{"compound": "NiPdPtGa", "space_group": "F-43m", "method": "DFT-r2SCAN", "distance between the nearest nickel and palladium atoms [angstrom]": 2.60, "distance between the nearest nickel and platinum atoms [angstrom]": 2.60, "distance between the nearest palladium and gallium atoms [angstrom]": 2.60}
{"compound": "β-Ca₃Al₂N₄", "method": "DFT-r2SCAN", "mean Bader basin volume V_Bader of Ca [Å^3]": 12.1, "mean Bader basin volume V_Bader of Al [Å^3]": 3.9, "mean Bader basin volume V_Bader of N [Å^3]": 18.7}
{"compound": "CuPN2", "space_group": "I-42d", "method": "DFT-r2SCAN", "G [GPa]": 108, "Young's modulus [GPa]": 278, "Poisson ratio": 0.29, "ρ [g/cm³]": 5.32, "bulk modulus under hydrostatic loading [GPa]": 220, "universal anisotropy index A^U": 0.36}
{"compound": "In₈SnBi₂", "space_group": "#71", "method": "DFT-r2SCAN", "ΔH_f [eV per atom]": 0.04}
{"compound": "Nb₃VTe₈", "space_group": "#166", "method": "r2SCAN+rVV10", "net magnetic moment μ [μ_B/atom]": 0.00}
{"compound": "Sr₂ErReO₆", "space_group": "#225", "method": "DFT-r2SCAN", "small-sphere absorption in water over the 400–700 nm range [μm²/μm³]": 0.15, "small-sphere absorption in water over the 700–1350 nm range [μm²/μm³]": 1.9}
{"compound": "C₂₆H₂₄Br₂CoN₄O₈", "space_group": "#2", "method": "DFT-HSE06", "calculated minimum vertical gap between the valence and conduction bands [eV]": 3.45}
{"compound": "orthorhombic mercuric oxide", "method": "r2SCAN+rVV10", "mean Bader basin volume V_Bader of Hg [Å^3]": 19.8, "mean Bader basin volume V_Bader of O [Å^3]": 12.2}
{"compound": "Pu2Br4F", "space_group": "R-3m", "method": "r2SCAN+U", "imaginary dielectric function ε_2 (interband only) at 3 eV": 1.5, "imaginary dielectric function ε_2 (interband only) at 5 eV": 0.96}
{"compound": "Cs₃CePu₂Te₆", "space_group": "#12", "method": "r2SCAN+rVV10", "electron DOS mass m_de [m₀]": 12, "effective conduction band density of states (300 K) [cm⁻³]": 1e+21, "energy distance to the next-lowest conduction band with the same spin orientation [eV]": 0.01, "opposite-spin CB edge relative to the overall CB minimum [eV]": 0.95, "effective hole mass for density of states calculations [m₀]": 17, "effective density of states for holes at room temperature [cm⁻³]": 1.7e+21}
{"compound": "CaIrGeSi₂", "space_group": "#107", "method": "DFT-r2SCAN", "N(E_F) including spin-orbit coupling [per eV per atom]": 0.36}
{"compound": "C₄H₆ON₂S₂", "space_group": "#2", "method": "r2SCAN+rVV10 shifted to the HSE06 gap", "principal index of refraction at λ = 589 nm with vibration direction 39° from c": 1.59, "principal index of refraction at λ = 589 nm with vibration direction 55° from c": 1.88, "n (λ = 589 nm, E at 30° to b)": 2.17}